Within SevenNet-0 (machine-learned potential), InSbS3 [C2/m] (remark: doubtful: it includes the strain energy of another functional's geometry) is found to have an E<sub>form</sub> of -0.35 eV/atom.
cubic Be<sub>3</sub>ZnSe<sub>4</sub> [#215] was studied in DFT (PBE), where its E<sub>form</sub> equals -0.75 eV/atom.
Within PET-OMat-S (machine-learned potential), YHf2Nb [Pmm2] is found to have an E<sub>form</sub> of 0.22 eV/atom.
orthorhombic ScTaIn<sub>2</sub> [#65] was studied in DFT (PBEsol), where its E<sub>form</sub> equals -0.14 eV/atom.